Simulation summary

* Mn2FeBe3 (space group R-3m): PBE density ρ 5.61 g/cm^3, energy above the lowest-energy combination of other phases 56 meV atom⁻¹, E_coh per atom 4.13 eV/atom, DOS at E_F 0.67 per eV per atom